DFT results

CsAg5Te3 in P42/mnm
functional: HSE06 hybrid DFT
calculated band gap: 0.54 eV

LiO$_{4}$RhTi in #6
functional: HSE06 hybrid DFT
calculated least direct gap: 2.36 eV